Simulation summary

Task: estimate the PET-OMat-S (machine-learned potential) result for rhombohedral Hf2AlC (R-3m, #166) (same cell size and shape as Hf2GaC) (remark: without LO-TO splitting).
Answer: highest optical phonon frequency at Γ 593 cm-1

Q: What does BLYP give for rhombohedral LaAuCu2 (R3m, #160) (remark: doubtful: it includes the strain energy of another functional's geometry)?
A: The heat of formation is -0.38 eV per atom.

Q: What does HISS give for rhombohedral TiAl5 (R-3c, #167)?
A: The theoretical electronic band gap is 0.00 eV.

Task: estimate the TM result for Se2I (C2/m) (remark: doubtful: it includes the strain energy of another functional's geometry).
Answer: heat of formation -0.07 eV per atom